Q: What does GGA-PBEsol give for a substitutional Ru impurity at the Fe site (RuFe) in TiFePt2 (P4/mmm, #123) (on 1 of 8 sublattice sites)?
A: The substitution energy is 0.1 eV.

Task: estimate the HSE result for a substitutional Cd impurity at the Al site (CdAl) (site 2 of 2) in In4Al2NP5 (Pm, #6) (on 1 of 4 sublattice sites).
Answer: substitution energy 2.3 eV